DFT results

* tetragonal YGa6AlN8 [No. 111], neutral Al on the Ga site (site 2 of 3), supercell size: 32 atoms, reference: pure elements: WC (remark: doubtful: it includes the strain energy of another functional's geometry) formation energy E_f -1.8 eV